DFT results

formula & system & functional & bond length r(O-H) at the H bearing the most positive charge [Å] & ZPE correction [kJ/mol] & coordination number of the Ti center \\
\hline
[Ti(C₄H₄O₆)(H₂O)₄]⁺ in aqueous solution & octahedral, doublet, ligand bound by 1 alcohol O and 1 carboxyl O, protonated at alcohol O and carboxyl O; ligand, in any protonation state: L-tartrate & B3LYP-D4/C-PCM with no outer waters & 0.971 & 501.0 & 6 \\
[TiCl₂(OH)₂(H₂O)₂]- (solvent: water) & distorted octahedron, spin multiplicity 2 & B3LYP-D4/C-PCM with no outer waters & 0.971 & 195.9 & 6 \\